dissociative ionization of gas-phase SiHF3 by electron impact to give SiF3⁺ + H + 2e⁻
functional: ωB97M-V//ωB97X-D3(BJ)
remark: not checked against measurements
thermodynamic energy threshold E_thr at 0 K: 13.29 eV

LaClI + Cl⁺ + 2e⁻ channel in the electron ionization of gas-phase LaCl2I
functional: CCSD(T)//ωB97X-D3(BJ)
remark: not checked against measurements
thermodynamic energy threshold E_thr at 0 K: 18.17 eV

the gas-phase ion-pair formation e⁻ + HfCp2Cl2 → HfCp2Cl⁺ + Cl⁻ + e⁻
functional: PBE0-D3(BJ)//ωB97X-D3(BJ)
remark: not checked against measurements
thermodynamic energy threshold E_thr at 0 K: 6.96 eV

electron-attachment-induced fragmentation of vapor-phase ZrCl2Br into ZrCl2⁻ and neutral Br
functional: CCSD(T)//ωB97X-D3(BJ)
remark: not checked against measurements
thermodynamic energy threshold E_thr at 0 K: 3.02 eV

dissociative electron ionisation of an isolated TeO molecule into Te⁺, neutral O and 2 outgoing electrons
functional: B2GP-PLYP-D3(BJ)//ωB97X-D3(BJ)
remark: not checked against measurements
thermodynamic energy threshold E_thr at 0 K: 12.61 eV

the gas-phase ion-pair formation e⁻ + MoO2ClI → MoO2Cl⁺ + I⁻ + e⁻
functional: B2GP-PLYP-D3(BJ)//ωB97X-D3(BJ)
remark: not checked against measurements
thermodynamic energy threshold E_thr at 0 K: 9.30 eV

gas-phase dissociative electron attachment e⁻ + AlMe2(SiH3) → AlMe2⁻ + SiH3
functional: B2GP-PLYP-D3(BJ)//ωB97X-D3(BJ)
remark: not checked against measurements
thermodynamic energy threshold E_thr at 0 K: 2.16 eV

gas-phase dissociative ionization e⁻ + MoCl3(NEt2) → MoCl3 + NEt2⁺ (rearranged) + 2 e⁻
functional: PBE0-D3(BJ)//ωB97X-D3(BJ)
remark: not checked against measurements
thermodynamic energy threshold E_thr at 0 K: 8.02 eV

gas-phase dissociative ionization e⁻ + GeMe3(NC4H8) → GeMe3⁺ + NC4H8 + 2 e⁻, ligand: pyrrolidino
functional: ωB97M-V//ωB97X-D3(BJ)
remark: not checked against measurements
thermodynamic energy threshold E_thr at 0 K: 9.45 eV

gas-phase dissociative ionization e⁻ + Mo(allyl)(CO)2 → Mo(CO)2⁺ + allyl + 2 e⁻
functional: PBE0-D3(BJ)//ωB97X-D3(BJ)
remark: not checked against measurements; a ground state's spin is unsure
thermodynamic energy threshold E_thr at 0 K: 9.99 eV

gas-phase ion-pair formation e⁻ + PH2(NHtBu) → PH2⁻ + NHtBu⁺ (rearranged) + e⁻
functional: B2GP-PLYP-D3(BJ)//ωB97X-D3(BJ)
remark: not checked against measurements
thermodynamic energy threshold E_thr at 0 K: 6.82 eV

electron-attachment-induced fragmentation of vapor-phase CCl3I into CCl2I⁻ and neutral Cl
functional: CCSD(T)//ωB97X-D3(BJ)
remark: not checked against measurements
thermodynamic energy threshold E_thr at 0 K: 0.63 eV

dissociative ionization of gas-phase BBrI by electron impact to give BI⁺ + Br + 2e⁻
functional: PBE0-D3(BJ)//ωB97X-D3(BJ)
remark: not checked against measurements
thermodynamic energy threshold E_thr at 0 K: 12.29 eV

CCl3CH2 + H⁺ + 2e⁻ channel in the electron ionization of gas-phase CH3CCl3, parent molecule: 1,1,1-trichloroethane
functional: ωB97M-V//ωB97X-D3(BJ)
thermodynamic energy threshold E_thr at 0 K: 17.84 eV

gas-phase dissociative electron attachment e⁻ + PH2(NEt2) → PH(NEt2)⁻ + H
functional: B2GP-PLYP-D3(BJ)//ωB97X-D3(BJ)
remark: not checked against measurements
thermodynamic energy threshold E_thr at 0 K: 2.35 eV

dissociative ionization of gas-phase SbHCl by electron impact to give SbH⁺ + Cl + 2e⁻
functional: CCSD(T)//ωB97X-D3(BJ)
remark: not checked against measurements
thermodynamic energy threshold E_thr at 0 K: 11.68 eV